Calculated properties

Q: What does HSE06 hybrid DFT give for CsRb3Cd4O2S4 (P1, #1) (keeping the CsRb3Cd4O2Se4 lattice)?
A: The calculated band gap is 2.65 eV.

Task: estimate the AM05 result for PbHfS3 (R-3c, #167).
Answer: calculated band gap 1.19 eV

Task: estimate the DFT-LDA result for Sc5Pt4Hg (P4/mmm, #123).
Answer: calculated band gap 0.00 eV

Measurements on unstrained Si (Si24, Cmcm) find a band gap of 1.35 eV (quasi-direct).
Q: What does B3PW91 give for open-framework silicon (Si24) (applied [010]–[100] shear of +2.25%)?
A: The calculated band gap is 1.50 eV.

Task: estimate the HSE06 hybrid DFT result for Pb2ZnS2Se (Cmc21) (-1.5% biaxial strain in the (001) plane).
Answer: calculated band gap 1.52 eV

Task: estimate the r²SCAN0 result for delafossite cuprous aluminate (R-3m, #166) (-2% uniaxial deformation along [0001]).
Answer: calculated band gap 4.70 eV

Q: What does DFT (PBEsol) give for Ta4RhFe3 (P4/mmm, #123) (applied [100]–[001] shear of +0.75%)?
A: The calculated band gap is 0.00 eV.

Task: estimate the r2SCAN meta-GGA result for Ba3SrRh2O9 (P-3m1, #164) (at a pressure of 3 GPa).
Answer: calculated band gap 0.00 eV

Task: estimate the r2SCAN meta-GGA result for YAuSnS3 (Cmcm) (+0.75% biaxial strain in the (001) plane).
Answer: calculated band gap 1.11 eV

Q: What does optB88-vdW give for TaNb3Co4P4 (Pm, #6)?
A: The calculated band gap is 0.00 eV.

Q: What does HSE06 hybrid DFT give for Mn7Al2O6 (C2/m)?
A: The calculated band gap is 0.00 eV.

Q: What does DFT-LDA give for C8H6Te2 (P21/c, #14) (at a pressure of 1 GPa)?
A: The calculated band gap is 1.79 eV.

Q: What does DFT-LDA give for ScMn2 (Fd-3m, #227)?
A: The calculated band gap is 0.00 eV.

Task: estimate the r2SCAN meta-GGA result for SrLaGa8 (C2/m) (+0.5% biaxial strain in the (001) plane).
Answer: calculated band gap 0.00 eV

Task: estimate the PBEsol+DMFT result for Ni5Cu2Au2 (Immm) (+2% biaxial strain in the (001) plane, other dimensions held).
Answer: calculated band gap 0.00 eV

Task: estimate the DFT (PBEsol) result for Pt2Cu3Au3 (Pm, #6) (ordered Pm structure with 33% unlike-atom pairs).
Answer: calculated band gap 0.00 eV

Task: estimate the DFT-LDA result for BaMnCO3F2 (P63/m, #176) (spin-paired calculation).
Answer: calculated band gap 0.00 eV

Q: What does WC give for LiBiO2 (P21/m, #11)?
A: The calculated band gap is 2.23 eV.

Q: What does r2SCAN meta-GGA give for scheelite-type lanthanum arsenate?
A: The calculated band gap is 4.86 eV.

Task: estimate the HSE06 hybrid DFT result for Ta2W3Ni (C2, #5) (at a pressure of 8 GPa).
Answer: calculated band gap 0.00 eV

Task: estimate the HSE06+D3(BJ) result for C13H12N2O2 (P-1) (at 2 GPa).
Answer: calculated band gap 3.50 eV

Q: What does HSEsol give for Cd4STe3 (R3m) (on the lattice of Hg4STe3)?
A: The calculated band gap is 0.94 eV.

Q: What does HSE06 hybrid DFT give for Ti5Zn3 (Cmmm, #65)?
A: The calculated band gap is 0.00 eV.

Q: What does vdW-DF give for LaNiRuGe2 (P4/nmm, #129) (keeping the LaNiRuSn2 lattice)?
A: The calculated band gap is 0.00 eV.